Within HSE06 at r²SCAN's lattice, F on O's site next to a vacancy of Si in alpha-quartz SiO2 in P3221 (charge -1, C1 symmetry, local vibrational mode: the highest of 2, mainly a stretch of O-O, in a phonon gap) (remark: its lab check passed, but had no case like this) is found to have a harmonic wavenumber of 1064 cm-1.